{"formula": "Ti6O2S", "sg": "P63/mmc", "case": "no spin", "xc": "PBE", "cell volume per atom [Å³ per atom]": 13.5}
{"formula": "MoSiTe3", "sg": "R-3", "xc": "r2SCAN linear response, mean field", "mean-field Néel temperature T_N from linear-response theory [K]": 431}
{"formula": "Mn4FeCoGe4", "sg": "Pmm2", "xc": "r2SCAN", "cell volume per atom [Å³ per atom]": 14.3}
{"formula": "LiTlO2", "sg": "I41/amd", "xc": "r2SCAN", "D_calc [g/cc]": 8.44, "signed distance to the hull of all other phases (positive above) [meV per atom]": 31, "cohesive energy per atom [eV/atom]": 3.56}